- C15 ScIr2 (space group Fd-3m), neutral Ir vacancy, 24-atom cell: DFT-PBE average DOS within approximately ±0.4 eV of the Fermi level 0.777 states/eV per atom